We ran r²SCAN on ZnBeS2 (R3m, no. 160) and found that its density is 3.39 g/cm³, its energy above competing phases is 51 meV/atom and its cohesive energy is 3.85 eV/atom.
We ran r²SCAN on Ag4Zn (P213) and found that its density is 9.82 g/cm³, its energy above competing phases is 18 meV/atom, its cohesive energy is 2.59 eV/atom and its states at Fermi level is 0.31 per eV per atom.